{"compound": "4H-SiC", "system": "oxygen at an interstitial site next to boron at the carbon position, 4H polytype, charge 0, spin 1/2, on the hexagonal site of C, about Cs symmetry, nucleus: C with 4 Si at 1.88 to 1.91 Å, 2.92 Å from the atom with the most spin", "method": "HSE06", "remark": "this charge is never the stable one", "isotropic ¹³C hyperfine coupling a [MHz]": 89.4, "axial ¹³C hyperfine coupling b (A∥ = a + 2b) [MHz]": 9.85, "net spin on the atom (in its Voronoi cell) [electrons]": 0.110, "net s spin on the atom (in its PAW sphere) [electrons]": 0.014, "net p spin on the atom (in its PAW sphere) [electrons]": 0.054}